Within optB88-vdW//r²SCAN+rVV10, the reaction Hf(MeCp)2Me2 → Hf(MeCp)Me2* + MeCp* (Hf(MeCp)2Me2 = dimethylbis(methylcyclopentadienyl)hafnium) at a full inhibitor layer of acetic acid (bound by AcOH → C2H3O2* + ½ H2; 7.4 per nm²), less one molecule per cell, on pristine W(110) (cell footprint 1.48 nm²) (remark: not checked against measurements; a surface atom is drawn up, over an unknown barrier; from a constrained structure, not a true saddle; its electronic state is in doubt; the inhibitors move aside, over an unknown barrier) is found to have an activation energy from the adsorbed state of 6.58 eV. Within ωB97M-V//r²SCAN+rVV10, the reaction O-H* + Ru(tmm)(CO)3 → O-Ru(CO)3(tmm·H)* (Ru(tmm)(CO)3 = tricarbonyl(trimethylenemethane)ruthenium) on hydroxylated monoclinic HfO<sub>2</sub>(-111) surface with 2.3 terminal and 2.3 bridging OH groups per nm² (cell footprint 1.31 nm²) (remark: r2SCAN+rVV10 missed its lab check on barriers; a lower path may exist; the adsorbed and transition states count from slightly different forms of the surface; the reference surface relaxed to a lower form; the surface rearranged as it relaxed) is found to have an activation energy from the adsorbed state of 1.60 eV. Within optB88-vdW//r²SCAN+rVV10, the reaction Ru(EtCp)2 → Ru(EtCp)* + EtCp* (Ru(EtCp)2 = bis(ethylcyclopentadienyl)ruthenium) on pristine Ir(111) (cell footprint 1.02 nm²) (remark: r2SCAN+rVV10 missed its lab check on barriers; a higher saddle may lie on the way; crowded by its periodic images; the adsorbed molecule has a nearly broken bond) is found to have an activation energy from the adsorbed state of 0.53 eV. Within r²SCAN+rVV10, the reaction O-H* + MoF6 → O-MoF5* + HF (with that O pulled off the surface in the product's settled form) on hydroxylated hexagonal La2O3(0001), with 10.0 OH per nm² (1.20 nm² cell) (remark: this method missed its lab check on barriers; a higher saddle may lie on the way; an unconfirmed saddle; includes a surface proton's move; the slab has a lower form; the surface has many forms, and lower ones may exist) is found to have an activation energy from the adsorbed state of 1.70 eV.